trigonal KSrCuF6 in No. 149 by HSE06 => computed min. direct gap 4.29 eV
trigonal Rb2PdPoO6 in No. 164 by r²SCAN => V/N 18.3 Å^3/atom
cubic Sr3SnN in No. 221 by r2SCAN+rVV10 => ΔE_f -0.82 eV/atom
monoclinic Zr2CO in No. 15 by r²SCAN => unscreened Drude ħω_p 4.98 eV, minimum principal-axis bare plasma energy ħω_p,min 3.17 eV, lowest volume plasmon energy E_p 16.60 eV, plasmonic FOM (−Re ε/Im ε) at 633 nm 1.1, absorptance averaged over the solar spectrum in the opaque limit 33 %, daylight transmission at 10 nm thickness 46 %